Computed values

formula; symmetry; method; volume [Å^3/atom]
ordered Ge0.125Si0.875; #121; LDA; 20.0